formula, symmetry, functional, result
Hf2BiAs, P63/mmc, r2SCAN, Hf-site Vzz -4.96 ×10²¹ V/m²; η of the EFG at Hf 0.00; Hf quadrupolar coupling constant CQ (absolute value) 404 MHz; highest Hf NQR frequency 86.6 MHz; Bi-site Vzz -8.77 ×10²¹ V/m²; η of the EFG at Bi 0.00
Rb2Rh3S4, Fmmm, r2SCAN, Rb-site Vzz -2.46 ×10²¹ V/m²; η of the EFG at Rb 0.06; Rb quadrupolar coupling constant CQ (absolute value) 7.93 MHz; highest Rb NQR frequency 3.97 MHz; S-site Vzz -4.85 ×10²¹ V/m²; η of the EFG at S 0.07
Cu2Mg(PO4)2, P1, r2SCAN+U, Mg-site Vzz 1.58 ×10²¹ V/m²; η of the EFG at Mg 0.89; Mg quadrupolar coupling constant CQ (absolute value) 7.61 MHz; highest Mg NQR frequency 2.05 MHz
BaLaSi4N7, P63mc, r2SCAN, Ba-site Vzz 0.20 ×10²¹ V/m²; η of the EFG at Ba 0.00; Ba quadrupolar coupling constant CQ (absolute value) 1.14 MHz; highest Ba NQR frequency 0.572 MHz; La-site Vzz -4.71 ×10²¹ V/m²; η of the EFG at La 0.00
Ba2TiTe4, P21/m, r2SCAN+rVV10, Ti-site Vzz 1.39 ×10²¹ V/m²; η of the EFG at Ti 0.65; Ti quadrupolar coupling constant CQ (absolute value) 8.31 MHz; highest Ti NQR frequency 1.70 MHz
NbNi8, I4/mmm, r2SCAN, Nb-site Vzz -2.25 ×10²¹ V/m²; η of the EFG at Nb 0.00; Nb quadrupolar coupling constant CQ (absolute value) 17.4 MHz; highest Nb NQR frequency 2.90 MHz
BaCaBiBr, R-3m, r2SCAN+rVV10, Br-site Vzz 0.55 ×10²¹ V/m²; η of the EFG at Br 0.00; Br quadrupolar coupling constant CQ (absolute value) 4.10 MHz; highest Br NQR frequency 2.05 MHz
TiTa6Ru5, Cmmm, r2SCAN, Ti-site Vzz -0.69 ×10²¹ V/m²; η of the EFG at Ti 0.05; Ti quadrupolar coupling constant CQ (absolute value) 4.13 MHz; highest Ti NQR frequency 0.886 MHz
SrCr10O15, Cmce, r2SCAN+U, Sr-site Vzz -9.25 ×10²¹ V/m²; η of the EFG at Sr 0.30; Sr quadrupolar coupling constant CQ (absolute value) 68.2 MHz; highest Sr NQR frequency 11.3 MHz
La6AmO12, R-3, r2SCAN, La-site Vzz -17.5 ×10²¹ V/m²; η of the EFG at La 0.62; La quadrupolar coupling constant CQ (absolute value) 87.3 MHz; highest La NQR frequency 18.0 MHz
Sr2GeSe4, P21, r2SCAN+rVV10, Ge-site Vzz -1.34 ×10²¹ V/m²; η of the EFG at Ge 0.65; Ge quadrupolar coupling constant CQ (absolute value) 6.35 MHz; highest Ge NQR frequency 1.02 MHz
MgAgCd2, Pmmn, r2SCAN, Mg-site Vzz -0.21 ×10²¹ V/m²; η of the EFG at Mg 0.75; Mg quadrupolar coupling constant CQ (absolute value) 1.02 MHz; highest Mg NQR frequency 0.282 MHz; Ag-site Vzz -0.71 ×10²¹ V/m²; η of the EFG at Ag 0.59
Ba2GaAsP, Pmmn, r2SCAN+rVV10, P-site Vzz 8.70 ×10²¹ V/m²; η of the EFG at P 0.27
Bi4CoFe3O12, P1, r2SCAN+U, Co-site Vzz 15.5 ×10²¹ V/m²; η of the EFG at Co 0.09; Co quadrupolar coupling constant CQ (absolute value) 158 MHz; highest Co NQR frequency 33.7 MHz
Sr2CeOsO6, P21/c, r2SCAN, Sr-site Vzz -4.70 ×10²¹ V/m²; η of the EFG at Sr 0.48; Sr quadrupolar coupling constant CQ (absolute value) 34.7 MHz; highest Sr NQR frequency 5.67 MHz
Mg2MoNi9, R3m, r2SCAN, Mo-site Vzz -3.20 ×10²¹ V/m²; η of the EFG at Mo 0.00; Mo quadrupolar coupling constant CQ (absolute value) 1.70 MHz; highest Mo NQR frequency 0.510 MHz
CaIn5Al, P4/mmm, r2SCAN, Ca-site Vzz 0.01 ×10²¹ V/m²; Al-site Vzz 0.06 ×10²¹ V/m²; η of the EFG at Al 0.00; Al quadrupolar coupling constant CQ (absolute value) 0.202 MHz; highest Al NQR frequency 0.060 MHz
AgZnNiF6, C2/c, r2SCAN+U, Ni-site Vzz 2.13 ×10²¹ V/m²; η of the EFG at Ni 0.17; Ni quadrupolar coupling constant CQ (absolute value) 8.36 MHz; highest Ni NQR frequency 4.20 MHz
ZrSnGe2O7, C2, r2SCAN, Zr-site Vzz -8.30 ×10²¹ V/m²; η of the EFG at Zr 0.10; Zr quadrupolar coupling constant CQ (absolute value) 35.3 MHz; highest Zr NQR frequency 10.6 MHz; Sn-site Vzz 15.6 ×10²¹ V/m²; η of the EFG at Sn 0.72
Y2Pd3Au4, C2/m, r2SCAN, Y-site Vzz 2.07 ×10²¹ V/m²; η of the EFG at Y 0.45
Sb3TeAt7, P3m1, r2SCAN+rVV10, Sb-site Vzz -8.25 ×10²¹ V/m²; η of the EFG at Sb 0.05; Sb quadrupolar coupling constant CQ (absolute value) 108 MHz; highest Sb NQR frequency 32.5 MHz; Te-site Vzz -3.32 ×10²¹ V/m²; η of the EFG at Te 0.00
Ca2AgZnF8, P-1, r2SCAN, Ag-site Vzz -14.5 ×10²¹ V/m²; η of the EFG at Ag 0.35; Ca-site Vzz 0.73 ×10²¹ V/m²; η of the EFG at Ca 0.65; Ca quadrupolar coupling constant CQ (absolute value) 0.716 MHz; highest Ca NQR frequency 0.147 MHz
V2Mo3, R-3m, r2SCAN, V-site Vzz 0.45 ×10²¹ V/m²; η of the EFG at V 0.00; V quadrupolar coupling constant CQ (absolute value) 0.568 MHz; highest V NQR frequency 0.122 MHz
FeAl2O4, I41/amd, r2SCAN+U, Fe-site Vzz 19.7 ×10²¹ V/m²; η of the EFG at Fe 0.00; Al-site Vzz -1.09 ×10²¹ V/m²; η of the EFG at Al 0.48; Al quadrupolar coupling constant CQ (absolute value) 3.88 MHz; highest Al NQR frequency 1.12 MHz
Y2RhIrAl4, Amm2, r2SCAN, Rh-site Vzz 3.83 ×10²¹ V/m²; η of the EFG at Rh 0.53
CaYbAgSi3, Fmmm, r2SCAN, Ca-site Vzz 0.14 ×10²¹ V/m²; η of the EFG at Ca 0.37; Ca quadrupolar coupling constant CQ (absolute value) 0.136 MHz; highest Ca NQR frequency 0.029 MHz; Ag-site Vzz 14.2 ×10²¹ V/m²; η of the EFG at Ag 0.01
Y3Cu2Sn4, C2/m, r2SCAN, Cu-site Vzz 1.60 ×10²¹ V/m²; η of the EFG at Cu 0.05; Cu quadrupolar coupling constant CQ (absolute value) 8.51 MHz; highest Cu NQR frequency 4.26 MHz
K5Bi2F12, C2/m, r2SCAN, Bi-site Vzz 15.6 ×10²¹ V/m²; η of the EFG at Bi 0.78; Bi quadrupolar coupling constant CQ (absolute value) 160 MHz; highest Bi NQR frequency 25.2 MHz
Sc3CuAl3Ge2, P-62m, r2SCAN, Sc-site Vzz 0.56 ×10²¹ V/m²; η of the EFG at Sc 0.56; Sc quadrupolar coupling constant CQ (absolute value) 2.97 MHz; highest Sc NQR frequency 0.616 MHz; Cu-site Vzz -1.77 ×10²¹ V/m²; η of the EFG at Cu 0.00
BaSr5Po6, C2/m, r2SCAN+rVV10, Ba-site Vzz 0.191 ×10²¹ V/m²; η of the EFG at Ba 0.63; Ba quadrupolar coupling constant CQ (absolute value) 1.09 MHz; highest Ba NQR frequency 0.581 MHz
MoSi, Cmcm, r2SCAN, Mo-site Vzz -4.55 ×10²¹ V/m²; η of the EFG at Mo 0.22; Mo quadrupolar coupling constant CQ (absolute value) 2.42 MHz; highest Mo NQR frequency 0.720 MHz; Si-site Vzz -2.39 ×10²¹ V/m²; η of the EFG at Si 0.09
La2RhAgGa, P21/m, r2SCAN, Rh-site Vzz -11.6 ×10²¹ V/m²; η of the EFG at Rh 0.87; Ag-site Vzz 8.67 ×10²¹ V/m²; η of the EFG at Ag 0.46; Ga-site Vzz -8.07 ×10²¹ V/m²; η of the EFG at Ga 0.58